Computed values

r²SCAN gives Ge on Si's site near the interface of SiO2 on Si0.75Ge0.25(001) strained to Si (2.2 Å into the amorphous SiO2 from interface 1, at a site bonded to 4 O) (remark: one site in one model; shallow levels aren't counted) a lowest-energy charge state over the entire Si0.75Ge0.25 bandgap of 0.00 e.
DFT-LDA gives (Al, Mo) co-doped monoclinic HfO2 (P21/c) with 12.5% Al and 6.25% Mo on the cation sites (σ = 0, single SQS configuration, Hf26Al4Mo2O64) (remark: not checked against measurements) a calculated E_gap (counting any defect levels) of 1.80 eV.
HSE06 ΔSCF gives an O atom (bonded to 1 Si at 1.67 Å and 2 Hf at 2.03 to 2.25 Å; 2.9 Å from the defect's centre; 0.2 Å into the amorphous SiO2 from the interface) at an O vacancy with added F (charge +1; 1.2 Å into the amorphous HfO2 from the interface) in a stack of non-crystalline HfO2 layer over a non-crystalline SiO2 underlayer (remark: atoms' shifts narrowly missed their lab check; one small model of the interface; includes a wider rearrangement of the stack) a XPS binding-energy shift of O 1s from the same atom's defect-free value of 0.45 eV.
r²SCAN predicts that an In atom (bonded to 5 O; 3.23 Å from the defect) at interstitial H (charge -1; as a hydroxyl; nearest metals In at 2.6 Å, In at 2.7 Å, Ga at 2.7 Å, In at 2.8 Å and In at 3.0 Å) in a-InGaZnO (In:Ga:Zn = 2:1:2) (remark: such values missed their lab check, which had only other elements; a learned potential made the glass; it may ionize in a larger cell; metals trap two of the electrons, and in HSE06 such forms are almost never as stable as charge +1; includes a lasting rearrangement of the glass) has a ¹¹⁵In quadrupolar coupling constant C_Q of -209 MHz and an electric-field-gradient (EFG) asymmetry η of 0.69.
RPBE predicts that N diffusion along the Σ11 (113)[1-10] symmetric tilt grain boundary in fcc Ag (remark: the same calculation in r2SCAN missed its lab check) has a barrier to interstitial diffusion of N along [1-10] of 0.53 eV and a barrier to interstitial diffusion of N along [33-2] of 0.69 eV.
r2SCAN on HSE06 geometries gives the Ga-vacancy pair (Ga_Al–V_N) in wurtzite aluminium nitride (charge +2, spin 1/2, about Cs symmetry, nucleus: N with 4 Al at 1.84 to 1.92 Å, 3.71 Å from the atom with the most spin, mean of 2 alike) a ¹⁴N NQCC of 0.47 MHz and an atomic spin population (Voronoi partitioning) of 0.031 electrons.
LAK on r2SCAN geometries gives an O atom (bonded to 2 Ga and 2 Zn; to 2 Ga and 1 Zn without the defect; 2.56 Å from the defect) at interstitial H (charge -1; as H on metal; nearest metals Ga at 1.5 Å, Zn at 2.8 Å, Zn at 2.9 Å, Ga at 3.1 Å and Ga at 3.2 Å) in Ga-Zn-O in the amorphous phase (Ga:Zn at. ratio 1:1) (remark: such values missed their lab check; a learned potential made the glass; usually not the lowest form at this charge) a nuclear quadrupole coupling constant C_Q of ¹⁷O of -2.22 MHz.
RPBE//rev-vdW-DF2 predicts that the reaction CoCp(CO)2* → CoCp(CO)* + CO* on Si-terminated CoSi2(111) precovered with 8.1 Cl per nm² (1.49 nm² cell) (remark: the surface itself rearranges) has an apparent activation energy relative to the gas-phase reactant of 1.87 eV.
r2SCAN-D4/SMD//B3LYP-D4 predicts that H3PO4-induced splitting of Si(OH)3-OSi(OH)3 (SiO2 model cluster) at its Si–O bond under aqueous conditions (microsolvated by 2 extra waters, 1 mol/L etchant, associative route) (remark: this method missed its lab check; the change with temperature is unreliable) has a log₁₀(k_TST/s⁻¹) per bond (80 °C, [etchant] = 1 M) of 1.1 and a log₁₀(k_TST/s⁻¹) per bond (160 °C, [etchant] = 1 M) of 1.4.
HSE06 on r2SCAN+rVV10 geometries predicts that N,F-codoped polar orthorhombic HfO2 (Pca2_1) with N on 1.56% and F on 1.56% of the anion sites (Hf32O62NF cell at zero stress, coherent polarization reversal via the tetragonal structure) has a calculated E_gap (at the transition state) of 5.85 eV.
HISS predicts that H interstitial in amorphous In-Sn-Zn-O (In:Sn:Zn = 1:1:1) (150-atom model no. 6) (remark: a learned potential made the glass; not checked against measurements) has a thermodynamic transition level (+1/-1) below EC (most favorable site per charge state, only hydride configurations at q = -1) of -1.07 eV and a defect level +1/-1 below EC (positive = below the CBM), with each charge state at its minimum-energy site of -0.73 eV.
HSE predicts that N substituting for O (N_O) in argutite (germanium(IV) oxide) (total magnetic moment 1 μB for q = 0 and 0 μB for q = -1) (remark: from an extrapolated curve; such barriers missed their lab check, and real ones can be far lower) has a classical hole trapping barrier from configuration-coordinate potential energy curves, defect charge -1 before capture of 0.26 eV.
r2SCAN+rVV10 on rescaled r2SCAN geometries gives a N interstitial defect (N_i) in RuO2 (ruthenia) (space group P42/mnm) (kick-out geometry (lowest energy), N in the O site with the ejected O nearby, 1 O neighbours of N, host O moved off lattice positions, N source NH3, by-product H2) (remark: not checked against measurements; run without spin, though r2SCAN would give the crystal moments) a solution energy E_sol excluding zero-point energy of 4.79 eV and an impurity solution energy after r2SCAN zero-point correction of 4.39 eV.
G0W0@ωB97X-D3(BJ)//ωB97X-D3(BJ) predicts that gaseous CF2Br (name: bromodifluoromethyl radical) (remark: not checked against measurements) has a negative of the energy of occupied level 1 relative to vacuum, counted from the highest, degenerate levels grouped of 9.9 eV, a negative of the energy of occupied level 2 relative to vacuum, counted from the highest, degenerate levels grouped of 11.9 eV, a negative of the energy of occupied level 3 relative to vacuum, counted from the highest, degenerate levels grouped of 12.4 eV, a negative of the energy of occupied level 4 relative to vacuum, counted from the highest, degenerate levels grouped of 14.8 eV, a negative of the energy of occupied level 5 relative to vacuum, counted from the highest, degenerate levels grouped of 15.3 eV and a negative of the energy of occupied level 6 relative to vacuum, counted from the highest, degenerate levels grouped of 16.3 eV.
binary-encounter-Bethe (BEB) theory on G0W0 levels//ωB97X-D3(BJ) gives gaseous Zn(NMe2)2 (name: bis(dimethylamido)zinc) (remark: not checked against measurements) a total ionisation cross section σ_ion for 8 eV electrons of 0.0224 Å², a total ionisation cross section σ_ion for 10 eV electrons of 0.739 Å², a total ionisation cross section σ_ion for 12 eV electrons of 1.52 Å², a total ionisation cross section σ_ion for 15 eV electrons of 3.31 Å², a total ionisation cross section σ_ion for 20 eV electrons of 7.47 Å² and a total ionisation cross section σ_ion for 30 eV electrons of 13.6 Å².
binary-encounter-Bethe (BEB) theory on Hartree-Fock orbitals with an ωB97M-V threshold gives gaseous SbCl2(NHMe) (name: dichloro(methylamido)antimony) (remark: not checked against measurements) a total ionisation cross section σ_ion for 10 eV electrons of 0.0763 Å².
B3LYP-D4/C-PCM gives the transition state in the aqueous oxidation of the Ge-Ge bond of GeH3-GeH3 (a cluster model of germanium) by peracetic acid with HF (3 further explicit waters, etchant at 1 mol/L, its parts already together, one-step oxidation; at this point: 2 Ge-O bonds form, Ge-Ge breaks, O-O breaks and H transfer) a length of the Ge–Ge bond to the leaving group of 2.598 Å, a magnitude of the imaginary wavenumber of 536 cm-1, a length of the forming Ge–O bond of 2.372 Å and an angle of the bond being formed to the leaving-group bond of 58 degrees.
HISS gives Mo on Ti's site in tetragonal SrTiO3 (space group I4/mcm) (net spin 0 μB at charge +2 and 1 μB at charge +1) (remark: the carrier changes its orbital on the way; depends on the cell's size; may include a distortion of the host itself; from an extrapolated curve; such barriers missed their lab check, and real ones can be far lower) a classical electron trapping barrier from configuration-coordinate potential energy curves, defect charge +2 before capture of 0.01 eV.
one-shot HSE06 on r2SCAN+rVV10 orbitals and geometries predicts that an unsupported (-111) nanosheet comprising 6 cationic layers of m-Hf0.5Zr0.5O2 (P21/c) (Hf and Zr alternating plane by plane, bare surfaces, 2 Lu on Hf sites and 1 O vacancy per 44 Å² lateral cell, dopants in the middle layers) (remark: not checked against measurements; the k-mesh can miss a band edge; 4f levels left out) has an ionization energy (IE) on the side with the higher vacuum energy of 7.59 eV, an IP (surface with the lower vacuum level) of 7.55 eV, an electron affinity χ on the side with the higher vacuum level of 2.70 eV, a depth of the conduction band minimum below the lower of the two surface vacuum levels of 2.66 eV and a calculated E_gap (counting any surface states) of 4.89 eV.
r²SCAN gives C diffusing interstitially in Re (rhenium) (space group P63/mmc) (highest saddle point for diffusion in the (001) plane, C coordinated by 4 Re) a lower vibrational energy ħω of C perpendicular to the migration path (host atoms fixed) of 37 meV and a higher C vibrational frequency ħω normal to the jump path in a rigid host lattice of 135 meV.
rev-vdW-DF2//r2SCAN+rVV10 predicts that the etch step (*N)2(*NH)SiF + HF(g) + NH3(g) → (*N)(*NH)SiF2 + *NH + NH3(g) (HF breaking the Si-N back bond (to *N), with NH3 as the proton's relay) on β-Si3N4(0001) with 6.0 NH2 and 6.0 NH per nm² (1.50 nm² cell) (remark: not checked against measurements; a proton is already shared or passed in the adsorbed state) has a co-adsorption energy of both molecules before reaction (negative if bound) of -1.17 eV.
r2SCAN with HSE06 band edges predicts that an As interstitial defect (As_i) in MgZn7Se8 (space group F-43m) (ordered alloy, at the chemical-potential limit that minimizes the defect formation energy, μ_As = 0 eV referenced to the element) (remark: a lower state may be missing; not checked against measurements) has an E_form at the VBM (q = +2) of 1.73 eV, an E_form at the VBM (q = +1) of 2.07 eV, an E_form at the VBM (q = 0) of 3.49 eV, an E_form at the VBM (q = -1) of 5.23 eV and a formation energy with the Fermi level at midgap of 3.32 eV.
GGA-PBEsol predicts that the band of the C-C stretch of CH bonded to two C (mixed with the bend of CH bonded to Al and two C; bend of CH bonded to two C and Ru; the 4th highest in wavenumber of 4 such; one mode per cell) at the reacting site after the step RuCp2 → Ru(C5H5)* + C5H5* on clean (111) surface of aluminum (A_cell = 1.1 nm²) (remark: not checked against measurements; the product may have lower forms) has an IR intensity per cell with the field normal to the surface of 0.0 km/mol.
ωB97M-V/C-PCM//B3LYP-D4 gives Si-O bond scission in SiF3-OHf(OH)3 (Hf silicate cluster model) by aqueous F⁻ (with 3 extra explicit water molecules and 1 M etchant, via an associative route other than the lowest route identified) (remark: this method missed its lab check; the metal has fewer neighbors than in many solids, so may react far more easily than its film; the metal may hold too few waters; forms with a further bridge, which can be much lower, were left out) a Gibbs energy of activation at 25 °C taken as the largest increase from the reactants or any preceding minimum of 44.2 kJ/mol.